Simulation summary

Calculations on V$_{2}$MgI$_{6}$ in C2/m, #12 with r2SCAN+U+rVV10 yield an EFG V$_{zz}$ (Mg) of -0.043 ×10²¹ V/m², an electric field gradient asymmetry η at the magnesium nucleus of 0.44, a magnitude of e²qQ/h at the Mg site of 0.207 MHz, a highest Mg NQR frequency of 0.060 MHz, an EFG V$_{zz}$ (V) of 0.28 ×10²¹ V/m² and an electric field gradient asymmetry η at the vanadium nucleus of 0.08.
With r2SCAN+U, we obtain for NbFeCa$_{2}$O$_{6}$ in P2$_{1}$/c, #14 an energy separation to the next valence band of the same spin of 0.00 eV.
With r²SCAN, we obtain for FePd5Cu2 in Fmm2 an on-site magnetic moment m_Fe of 3.53 μ_B.
Calculations on YSr$_{2}$GeS$_{5}$ in Cmc2$_{1}$, #36 with r²SCAN yield a volume per atom of 24.5 A^3/atom.
With r²SCAN, we obtain for Al$_{4}$CuSc in Cmcm, #63 a magnitude of e²qQ/h at the Cu site of 10.6 MHz and a highest Cu NQR frequency of 5.30 MHz.
Calculations on Na17Al5O16 in Cm with r²SCAN yield a stiffness coefficient c$_{44}$ of 34.3 GPa, a stiffness coefficient c$_{55}$ of 39.8 GPa, a stiffness coefficient c$_{66}$ of 36.9 GPa, a stiffness coefficient c$_{15}$ of 0.0 GPa, a stiffness coefficient c$_{25}$ of -1.9 GPa and a stiffness coefficient c$_{35}$ of -0.1 GPa.
Calculations on TiCu$_{3}$O$_{4}$ in P2/m, #10 with r2SCAN+U yield an EFG V$_{zz}$ (Ti) of -3.51 ×10²¹ V/m², an electric field gradient asymmetry η at the titanium nucleus of 0.45, a magnitude of e²qQ/h at the Ti site of 21.0 MHz and a highest Ti NQR frequency of 4.40 MHz.
With r2SCAN + spin-orbit coupling, we obtain for LaBiO2Se in P21/m a band gap E$_{g}$ including spin-orbit coupling (r2SCAN) of 2.25 eV.
Calculations on In$_{4}$Rh$_{2}$Sc$_{5}$ in Pbam, #55 with r²SCAN yield a stiffness coefficient c$_{44}$ of 52.6 GPa, a stiffness coefficient c$_{55}$ of 59.5 GPa and a stiffness coefficient c$_{66}$ of 47.6 GPa.
With r2SCAN+rVV10, we obtain for Sn$_{2}$K$_{2}$CsBr$_{7}$ in Imm2, #44 a splitting of the top two valence bands of 0.44 eV.
Calculations on RhPd2In4 in I4/mmm with r²SCAN yield an imaginary part of the interband dielectric function at 3 eV of 11 and an imaginary part of the interband dielectric function at 5 eV of 7.3.
Calculations on YScAg2Sn2 in P3m1 with r²SCAN (remark: metallic, and in good metals electrons carry most of the heat) yield a bulk modulus divided by modulus of rigidity of 1.85, a longitudinal sound velocity of 4.40 km s⁻¹, a shear sound velocity of 2.47 km s⁻¹, an average acoustic velocity of 2.74 km s⁻¹, a T$_{Debye}$ of 289 K and a minimum lattice thermal conductivity κ$_{min}$ of 0.65 W/mK.
Calculations on Pt$_{4}$Ti$_{3}$ in R-3, #148 with r²SCAN yield a volume per atom of 15.7 A^3/atom.
With r²SCAN, we obtain for ScPuO3 in Pnma a valence band effective density of states N$_{v}$ at 300 K of 1.1e+21 per cm³ and an energy separation to the next valence band of the same spin of 0.00 eV.
Calculations on Rh$_{5}$PdTe$_{8}$ in F-43m, #216 with r²SCAN yield an EFG V$_{zz}$ (Pd) of 0.00 ×10²¹ V/m².
Calculations on Rb4BiPu3O12 in I4/mmm with r2SCAN shifted to the HSE06 gap yield a n$_{∞}$ of 2.37, an ε$_{∞}$ of 5.62, a refractive index at 589 nm of 2.86, a long-wavelength Δn of 0.117, a Δn at 589 nm of 0.048 and a photon energy hν at the 1 per micron onset of direct absorption of 2.07 eV.
With r²SCAN, we obtain for ZnSc$_{3}$N in Cmcm, #63 a Sc 3d projected DOS at the Fermi level (states/eV per Sc atom) of 0.84, a Zn 3d projected DOS at the Fermi level (states/eV per Zn atom) of 0.016 and a N 2p projected DOS at the Fermi level (states/eV per N atom) of 0.040.
Calculations on Sn$_{2}$La$_{8}$Si in C2/m, #12 with r²SCAN yield a maximum ρλ over the transport axes of 33.9 ×10⁻¹⁶ Ω m² and a spin polarization of the current of 3 %.
With r2SCAN+rVV10, we obtain for NaTlCa2Cl6 in R3 a volume per atom of 27.8 A^3/atom.
Calculations on SrSiO$_{3}$ in Pm-3m, #221 with r²SCAN yield a bulk modulus divided by modulus of rigidity of 1.40, a longitudinal sound velocity of 8.98 km s⁻¹, a shear sound velocity of 5.43 km s⁻¹, an average acoustic velocity of 6.00 km s⁻¹, a T$_{Debye}$ of 835 K and a minimum lattice thermal conductivity κ$_{min}$ of 2.4 W/mK.
Calculations on Ni$_{20}$Zr$_{6}$P$_{13}$ in P-6, #174 with r²SCAN yield a d$_{NN}$(Ni–P) of 2.13 Å and a d$_{NN}$(Zr–P) of 2.76 Å.
With r2SCAN+U, we obtain for MoNbCa$_{2}$O$_{6}$ in P2$_{1}$/c, #14 an electron effective mass for density of states calculations of 1.6 m₀, an effective density of states for electrons at T = 300 K of 5.1e+19 per cm³, an energy of the next same-spin conduction band above the lowest conduction band of 0.19 eV, a hole effective mass m$_{p}$* of 3.7 m₀, a density of states effective mass of holes of 4.5 m₀ and a valence band effective density of states N$_{v}$ at 300 K of 2.4e+20 per cm³.
Calculations on inverse Heusler NiFe$_{2}$Si with r²SCAN yield a stiffness coefficient c$_{11}$ of 279 GPa, a stiffness coefficient c$_{12}$ of 176 GPa and a stiffness coefficient c$_{44}$ of 142 GPa.
With HSE06, we obtain for LaRb$_{3}$Sb$_{2}$O$_{8}$ in P-3m1, #164 a calculated direct band gap of 4.67 eV, a calculated band-gap energy (incl. SOC) of 4.64 eV and a calculated smallest same-k valence-to-conduction gap with SOC of 4.64 eV.